Formula, Symmetry, Method, Remark, Highest Γ-point phonon frequency [cm-1]
CsY2TlSe4, P-6m2, SevenNet-l3i5 (machine-learned potential), without LO-TO splitting, 205
Y2ScTe2, P4/mbm, DFT-PBEsol, without LO-TO splitting, 205